First-principles data

1. AgNiZn [P-62m, hexagonal]: SevenNet-0 (machine-learned potential) volume 14.5 Å³ per atom